Formula  Case  Method  Remark  Result
atomic H adsorbed on Si-terminated tetragonal WSi₂(112) precovered with 9.6 CO per nm²  supercell area of 1.24 nm²  rev-vdW-DF2  this method missed its lab check on clean surfaces; the surface itself rearranges; the layer rearranges into a lower form than its reference; the search may have missed a lower arrangement of the layer; may include a further rebuilding of the surface; the layer is metastable  E_form (ref. H₂(g)) 1.75 eV; shift in adsorption energy vs. the clean surface (positive if weaker) 2.32 eV
Sc(cyclo[CCHCHCHCH])CpCl adsorbed on Sc/Si-terminated ScSi(010) (axes c < a < b)  -  optB88-vdW//rev-vdW-DF2  the same calculation in rev-vdW-DF2 missed its lab check  formation energy referenced to solid Sc and gas-phase CH₄, HCl and H₂ 4.72 eV
V_O near an interface of Hf₀.₅Zr₀.₅O₂/SiO₂/Si(001)  2.7 Å into the amorphous Hf0.5Zr0.5O2 from interface 2, the first interface of SiO2 with Hf0.5Zr0.5O2, at a site bonded to 1 Hf + 2 Zr, Fermi level at the VBM of Si, against O2 molecules  DFT-HSE06  one site in one model; includes a wider rearrangement of the stack; not converged with the cell's size; a lower structure may be missing; not checked against measurements  E^f (q = +2) 4.54 eV
CNH adsorbate on the Si-terminated (011) surface of IrSi (axis setting b < a < c) precovered with 15.3 Si atoms per nm²  supercell area of 1.57 nm²  RPBE//rev-vdW-DF2  the same calculation in rev-vdW-DF2 missed its lab check on clean surfaces; the surface itself rearranges; an adsorbed state may be short-lived; the layer is metastable  E_form (ref. CH₄(g), NH₃(g), H₂(g)) 2.56 eV; shift in adsorption energy vs. the clean surface (positive if weaker) 0.30 eV
interstitial O in amorphous In-Ga oxide (In:Ga = 1:1)  at a site where it rests at charge 0 as a peroxide ion, with O bonded to Ga at 1.94 Å, In at 2.27 Å, and O bonded to Ga at 1.89 Å, Ga at 2.07 Å, Fermi level at the conduction band minimum, against ½O2  DFT-HSE06  a learned potential made the glass; not checked against measurements, and a related check on crystals missed; one site in one model  defect formation energy E^f[X^q] for q = 0 0.82 eV; defect formation energy E^f[X^q] for q = -2 -0.43 eV
interstitial hydrogen near the interface of an Al₂O₃ layer on In-terminated InP(001)  0.7 Å into the amorphous Al2O3 from interface 2, the lower cation-terminated (001) face of InP against Al2O3, bonded to 1 O at charge +1, bonded to 1 In at charge -1, Fermi level at the VBM of InP, against H2 molecules  HISS  one site in one model; not checked against measurements  E^f (q = -1) 2.18 eV
C₂H₅ on Ir(111) with 1.9 preadsorbed MeCp ligands per nm²  supercell area of 1.61 nm²  r2SCAN+rVV10//rev-vdW-DF2  the same calculation in rev-vdW-DF2 missed its lab check on clean surfaces  formation energy referenced to gas-phase CH₄ and H₂ 0.88 eV
H interstitial near the amorphous La₂O₃/amorphous SiO₂ interface  depth 1.6 Å in a-La₂O₃ from interface 2, q = +1: 1 La and 1 O neighbours, q = -1: 4 La neighbours, EF = E_VBM(a-La₂O₃), referenced to gas-phase H₂  HISS  one site in one model; the H stays a proton, with its electrons on the stack's own atoms; not checked against measurements  E^f (q = 0) 0.75 eV
CH3O adsorbed on Al-terminated Al3Ta(110) precovered with 10.8 O per nm²  1.4 nm² cell  RPBE//rev-vdW-DF2  the same calculation in rev-vdW-DF2 missed its lab check on clean surfaces; the surface itself rearranges; the layer rearranges into a lower form than its reference; the layer has a lower arrangement that the search missed  E_form (ref. CH₄(g), H₂O(g), H₂(g)) -0.84 eV; shift in adsorption energy vs. the clean surface (positive if weaker) -1.04 eV
atomic O adsorbed on Si-terminated NiSi2(111) precovered with 15.6 Si per nm²  1.15 nm² cell  rev-vdW-DF2  this method missed its lab check on clean surfaces  formation energy referenced to gas-phase H₂O and H₂ -0.70 eV; shift in adsorption energy vs. the clean surface (positive if weaker) -0.64 eV
In_Al point defect close to the interface of amorphous Al₂O₃ on amorphous InGa₃Zn₂O₈  5.2 Å into the amorphous Al2O3 from interface 1, at a site bonded to 6 O, Fermi level at the VBM of amorphous InGa3Zn2O8, against tetragonal In and fcc Al  DFT-r2SCAN  one site in one model; not checked against measurements  E^f (q = +1) 4.45 eV; E^f (q = 0) 4.74 eV
SiH₂Br adsorbed on the Si-terminated HfSi(210) surface (b < c < a)  -  rev-vdW-DF2  this method missed its lab check  E_form (ref. SiH₄(g), HBr(g), H₂(g)) -2.23 eV
SiN(CH3)2 adsorbed on Ru/Si-terminated CsCl-type RuSi(110) precovered with 6.2 C per nm²  0.97 nm² cell  r2SCAN+rVV10//rev-vdW-DF2  the same calculation in rev-vdW-DF2 missed its lab check on clean surfaces; the surface itself rearranges; the layer rearranges into a higher form than its reference, and a lower one may exist; an adsorbed state may be short-lived; may include a further rebuilding of the surface  E_f (vs. CH₄(g), NH₃(g), SiH₄(g), H₂(g)) 1.41 eV; shift in adsorption energy vs. the clean surface (positive if weaker) 0.87 eV
Cu(dmap) adsorbed on Al-terminated θ-CuAl2(001) precovered with 10.9 O per nm²  1.83 nm² cell, dmap: 1-dimethylamino-2-propoxide  RPBE//rev-vdW-DF2  the same calculation in rev-vdW-DF2 missed its lab check on clean surfaces; the surface itself rearranges; the layer rearranges into a lower form than its reference  energy of formation from Cu(s), CH₄(g), H₂O(g), NH₃(g) and H₂(g) 4.88 eV
Al(iPr-amd) adsorbed on Al-terminated NiAl(100)  iPr-amd: N,N'-diisopropylacetamidinate  optB88-vdW//rev-vdW-DF2  the same calculation in rev-vdW-DF2 missed its lab check  formation energy referenced to solid Al and gas-phase CH₄, NH₃ and H₂ 3.78 eV
SiH₃SiH₂ adsorbed on a silicon-terminated TaSi₂(10-12) slab precovered with 9.2 chlorine atoms per nm²  supercell area of 1.53 nm²  r2SCAN+rVV10//rev-vdW-DF2  the same calculation in rev-vdW-DF2 missed its lab check on clean surfaces; the surface itself rearranges; the layer rearranges into a higher form than its reference, and a lower one may exist; the layer has a lower arrangement that the search missed; may include a further rebuilding of the surface; the layer is metastable  formation energy referenced to gas-phase SiH₄ and H₂ 0.63 eV